Calculated properties

Sc6SiGe2Br6 [C2/m] | vdW-DF-C09 (remark: doubtful: it includes the strain energy of another functional's geometry) | ΔH_mix relative to Sc2GeBr2 (R-3m) and Sc2SiBr2 (R-3m): 0.337 meV per atom
Sc6Si2GeBr6 [C2/m, monoclinic] | vdW-DF-C09 (remark: doubtful: it includes the strain energy of another functional's geometry) | ΔH_mix relative to Sc2GeBr2 (R-3m) and Sc2SiBr2 (R-3m): 0.303 meV per atom